Calculated properties

InPS3 (Immm, #71) / r2SCAN / E_form: -0.35 eV atom⁻¹
Ba2RuGaO6 (Fm-3m) / rSCAN (remark: not the ground state; doubtful: it includes the strain energy of another functional's geometry) / E_form: -2.28 eV atom⁻¹